With AK13, we obtain for NaLi2Lu3S6 (space group C2/m) a hole effective mass (harmonic mean over directions) of 0.870 m₀.
Calculations on In$_{3}$BiSe$_{6}$ (space group Pm) with rVV10 yield a hole effective mass (harmonic mean over directions) of 0.512 m₀.
Calculations on BeLi$_{2}$GeSe$_{4}$ (space group I$\bar{4}$) with TM yield a hole effective mass (harmonic mean over directions) of 0.476 m₀.
Calculations on Bi$_{2}$MgSrK$_{2}$ (space group P$\bar{4}$m2) with r2SCAN (remark: doubtful) yield a hole effective mass (harmonic mean over directions) of 1.743 m₀.
With PBEsol, we obtain for RbLiO2 (space group P63/mmc) a hole effective mass (harmonic mean over directions) of 1.537 m₀.
With PBEsol, we obtain for PbCs$_{2}$Cl$_{3}$I (space group I4mm) a hole effective mass (harmonic mean over directions) of 0.382 m₀ and a maximum zone-centre phonon frequency ω$_{max}$ of the modelled cell of 172.9 cm⁻¹.
Calculations on PbMgC2O6 (space group R-3) with mBJ (remark: doubtful) yield a hole effective mass (harmonic mean over directions) of 3.247 m₀.
With r2SCAN, we obtain for LiHgSeI (space group R3m) a hole effective mass (harmonic mean over directions) of 0.141 m₀.
Calculations on SnZnLiNaSe$_{4}$ (space group Pc) with PBEsol yield a hole effective mass (harmonic mean over directions) of 0.503 m₀, a G$_{H}$ of 10.11 GPa, a Young's modulus E in the Hill approximation of 27.40 GPa, a polycrystalline Poisson's ratio ν (Hill average) of 0.355 and a longitudinal sound velocity v$_{l}$ (polycrystalline) of 3.300 km/s.
Calculations on Mg3Hg2ZnS6 (space group P3m1) with r2SCAN+SOC yield a hole effective mass (harmonic mean over directions) of 0.699 m₀.
With r2SCAN+rVV10, we obtain for AlInBeSeS$_{3}$ (space group P1) (remark: doubtful) a hole effective mass (harmonic mean over directions) of 0.663 m₀.
With r2SCAN+D3(BJ), we obtain for Na2YSbO4 (space group P2/m) a hole effective mass (harmonic mean over directions) of 0.985 m₀.